{"formula": "PtCoO2 delafossite", "xc": "r2SCAN meta-GGA", "atomic volume [Å³/atom]": 10.3}
{"formula": "Pb3In4O9", "sg": "R32", "xc": "SevenNet-l3i5 (machine-learned potential)", "atomic volume [Å³/atom]": 15.3}